Computed values

According to r²SCAN, the (20$\bar{1}$) surface plane of Ba$_{3}$Ga$_{4}$Si$_{2}$ (C2/m, #12) (Ga termination above Si) has a work function φ of 3.67 eV.

According to r²SCAN, the (10$\bar{1}$1) surface plane of Zr$_{2}$Co$_{3}$Ir (R$\bar{3}$m, #166) (a half-occupied layer of Co termination above Zr) has a work function φ of 3.29 eV.